Mo3Si (trimolybdenum silicide) [Pm-3n], vacancy-mediated platinum diffusion, Mo-site species + V_Mo pair, chemical-potential range cut off by elemental precipitation or spontaneous vacancies, stability against other compounds not imposed | DFT-r2SCAN (remark: this method missed its lab check; an upper bound; diffusion in real samples may be far faster) | activation energy of diffusion with equilibrium vacancies, Mo-rich: 4.01 eV | activation energy of diffusion with equilibrium vacancies, Si-rich: 3.57 eV
Pd2Si (dipalladium silicide) [P-62m], vacancy-mediated tin diffusion, Pd-site species + V_Pd pair, chemical-potential range cut off by elemental precipitation or spontaneous vacancies, stability against other compounds not imposed | optB86b-vdW on r2SCAN geometries (remark: the same calculation in r2SCAN missed its lab check; an upper bound; diffusion in real samples may be far faster) | activation energy of diffusion with equilibrium vacancies, Pd-rich: 2.63 eV | activation energy of diffusion with equilibrium vacancies, Si-rich: 1.62 eV
ZrSi2 (zirconium disilicide) [Cmcm], vacancy-mediated tin diffusion, on Si's site, paired with a Si vacancy, axes c < a < b, rich limits from the pure elements or spontaneous vacancy formation, competing phases ignored | DFT-r2SCAN (remark: this method missed its lab check; diffusion in real samples may be far faster) | activation energy of diffusion with equilibrium vacancies, Zr-rich: 1.04 eV | activation energy of diffusion with equilibrium vacancies, Si-rich: 1.84 eV
Al3Sc [Pm-3m], Os migration by the vacancy mechanism, on Al's site, paired with a vacancy of Al, rich limits set by the pure elements or spontaneous vacancies, ignoring other compounds | RPBE on r2SCAN geometries (remark: the same calculation in r2SCAN missed its lab check; diffusion in real samples may be far faster) | activation energy of diffusion with equilibrium vacancies, Al-rich: 3.45 eV | activation energy of diffusion with equilibrium vacancies, Sc-rich: 2.87 eV